Simulation summary

- rhombohedral K$_{3}$Ce$_{3}$NpS$_{8}$ [No. 166]: r²SCAN+rVV10 distance to the next valence band of its spin 0.00 eV, distance to the valence top of the other spin 2.07 eV